Simulation summary

With DFT-r2SCAN, we obtain for BaScPd2 [P4/mmm] a spectral reflectance R(λ) at 450 nm of 42 %, a spectral reflectance R(λ) at 550 nm of 52 %, a spectral reflectance R(λ) at 633 nm of 59 % and a spectral reflectance R(λ) at 650 nm of 59 %.
Calculations on CsTlPdF₆ [No. 74] with DFT-r2SCAN yield a net magnetic moment μ of 0.0 μ_B/atom.
Calculations on LiAc₂SbO₆ [No. 12] with DFT-r2SCAN yield an electron effective mass along b of 0.49 m0, a me* at 15° from the (100) plane normal of 0.57 m0 and an electron effective mass along a direction 15° from [001] of 0.60 m0.
With DFT-r2SCAN, we obtain for FeNi [No. 164] an enthalpy of formation of 0.0 eV/atom.
Calculations on Pd₁₇In₄Se₄ [No. 87] with DFT-r2SCAN yield a bulk elastic modulus of 106 GPa.
Calculations on AgCd₂GaSe₂S₂ [No. 6] with DFT-HSE06 yield a calculated minimum direct band gap of 0.18 eV, a calculated band gap with SOC of 0.18 eV and a calculated spin-orbit-corrected direct band-gap energy of 0.18 eV.
With DFT-r2SCAN, we obtain for BaAgAuIn [No. 160] an imaginary part of the interband dielectric function at 0.5 eV of 60, an imaginary part of the interband dielectric function at 0.75 eV of 35, an imaginary part of the interband dielectric function at 1 eV of 20, an imaginary part of the interband dielectric function at 1.25 eV of 19, an imaginary part of the interband dielectric function at 1.5 eV of 13 and an imaginary part of the interband dielectric function at 2 eV of 7.2.
Calculations on La3Ni2Sn7 [Cmmm] with DFT-r2SCAN yield an electronic DOS at the Fermi energy of 0.36 per eV per atom.
With r²SCAN+rVV10 shifted to the HSE06 gap, we obtain for KCu₂ICl₂ [No. 11] a zero-frequency electronic refractive index of 1.97, a high-frequency relative permittivity of 3.87, a real refractive index (589 nm) of 2.03, a long-wavelength birefringence of 0.078, an optical birefringence at 589 nm of 0.098 and an Abbe number (νd) of 22.
Calculations on KThPt2Sb2 [P-3m1] with r²SCAN+rVV10 yield a Drude plasma energy ħΩ_p of 3.24 eV, a Fermi velocity vF (rms) of 6.28 ×10⁵ m/s, a λ × ρ0 of 30.1 ×10⁻¹⁶ Ω m², a lowest Drude plasma frequency of 0.45 eV, a ħω_p (max) of 3.96 eV and a resistivity scaling figure of merit ρλ for the best axis of 20.3 ×10⁻¹⁶ Ω m².
With DFT-r2SCAN, we obtain for Pd₅AgAs₂ [No. 71] an optical dielectric constant (real part, 633 nm) of -8.8 and an imaginary dielectric function ε2(633 nm) of 16.
With r²SCAN+rVV10 shifted to the HSE06 gap, we obtain for C₁₀H₁₈N₄O₆ [No. 2] a photon energy at which the direct absorption coefficient reaches 1 μm⁻¹ of 6.07 eV, a calculated E_onset − Eg of 0.23 eV, a photon energy at which the direct absorption coefficient reaches 10 μm⁻¹ of 7.07 eV, a direct absorption coefficient at 589 nm of 0.00 per μm and an ideal PCE at 0.5 μm absorber thickness (direct transitions only) of 0.0 %.
Calculations on Sr₃Y₃MgTe₈ [No. 166] with r²SCAN+rVV10 yield an EFG Vzz (Sr) of 1.39 ×10²¹ V/m², an electric field gradient asymmetry η at the strontium nucleus of 0.87, a modulus of the strontium nuclear quadrupole coupling e²Qq/h of 10.3 MHz, a max. NQR freq. (Sr) of 1.60 MHz, an EFG Vzz (Y) of 2.28 ×10²¹ V/m² and an electric field gradient asymmetry η at the yttrium nucleus of 0.17.
Calculations on Au2GaGe [R3m] with DFT-r2SCAN yield a germanium 4s occupation number per atom of 1.7, an occupied Ge 4s band center relative to the Fermi level of -8.21 eV, a germanium 4p occupation number per atom of 2.7 and an occupied Ge 4p band center relative to the Fermi level of -3.56 eV.
With DFT-r2SCAN, we obtain for YRhO₃ [No. 62] a mean Bader atomic volume of yttrium of 11.7 Å3, a mean Bader atomic volume of rhodium of 11.7 Å3 and a mean Bader atomic volume of oxygen of 11.2 Å3.
Calculations on La2Pd2Ag3 [C2/m] with DFT-r2SCAN yield an enthalpy of formation of -0.5 eV/atom.